B1 Cu2 Pd4 (No. 12); DFT-r2SCAN; B quadrupolar coupling constant C_Q (absolute value) 0.299 MHz; B NQR frequency ν_NQR (highest line) 0.149 MHz
K6 O1 S6 Si2 (No. 14); r2SCAN+rVV10; electron mass 8° off the [10−1] direction 0.37 m0; conduction-band effective mass along b 0.40 m0; electron mass 6° off the [101] direction 0.48 m0